Calculated properties

| formula | case | theory | remark | result |
|---|---|---|---|---|
| molecular N₂ at an interstitial site in a-In₂O₃ | adjacent to a void, where the 0 charge state is an intact N₂ molecule with one N coordinated to no cation and the other to In at 2.58 Å, E_F at the conduction band edge, with respect to gaseous N₂ | DD-PBE0 | a learned potential made the glass; not checked against measurements; without dispersion; one site in one model; includes a lasting rearrangement of the glass | ΔE_f (charge 0) 1.62 eV |
| gas-phase ion-pair dissociation e⁻ + ZrCl₃ → ZrCl₂⁺ + Cl⁻ + e⁻ | - | PBE0-D3(BJ)//ωB97X-D3(BJ) | not checked against measurements | thermochemical reaction threshold ΔE(0 K) 8.92 eV |
| amorphous In-Ga-Zn oxide (In:Ga:Zn = 2:3:1) | O atom (bonded to 1 In and 2 Ga; 3.72 Å from the defect) at an O vacancy holding one H (charge +1; as H on metal; the missing O was bonded to 1 In and 2 Ga; nearest metals Ga at 1.8 Å, In at 2.2 Å, Ga at 2.9 Å, Ga at 3.4 Å and Ga at 3.6 Å) | LAK on r²SCAN geometries | such values missed their lab check; a learned potential made the glass; includes a lasting rearrangement of the glass | ¹⁷O quadrupolar coupling constant C_Q 4.51 MHz |
| aqueous cleavage of the Ti-N bond of Ti(OOH)(OH)2-NHTi(OH)3 (a cluster model of titanium nitride in peroxide) by HO2⁻ (keeping its O-O bond) | 3 additional explicit water molecules, 1 M etchant, pathway in which the metal first binds the incoming group | ωB97M-V/SMD//B3LYP-D4 | this method missed its lab check; no saddle was found, so a constrained structure stands in for it; includes the metal's uptake of water; the metal may hold too few waters; forms with a further bridge, which can be much lower, were left out | electronic energy change from the separated reactants to the first transition state (forming the Ti-O bond) -114.3 kJ/mol |